Calculated properties

[optB88-vdW//rev-vdW-DF2] Al(N(CH3)2)3 adsorbed on Al/Ni-terminated NiAl(110) precovered with 2.4 acac per nm², 1.64 nm² cell, acac: acetylacetonate (remark: the same calculation in rev-vdW-DF2 missed its lab check on clean surfaces): adsorption energy (negative if bound) = -0.68 eV, change in adsorption energy from the clean surface (positive if weaker) = 2.01 eV
[rev-vdW-DF2] Mo(N(CH3)2)4 adsorbed on Mo(110) precovered with 9.1 CO per nm², 1.75 nm² cell (remark: this method missed its lab check on clean surfaces): adsorption energy (negative if bound) = -2.85 eV
[optB88-vdW//rev-vdW-DF2] Ru(acac)3 on Ru(10-15) precovered with 8.9 × 10¹⁴ H atoms/cm², 1.69 nm² cell, acac: acetylacetonate (remark: the same calculation in rev-vdW-DF2 missed its lab check on clean surfaces): adsorption energy (negative if bound) = -3.49 eV, change in adsorption energy from the clean surface (positive if weaker) = 2.14 eV
[rev-vdW-DF2] CH3CH2OH adsorbed on Rh(111) with a precoverage of 3.0 CH2CHCH2 nm⁻², 1.01 nm² cell (remark: this method missed its lab check on clean surfaces): adsorption energy (negative if bound) = -0.60 eV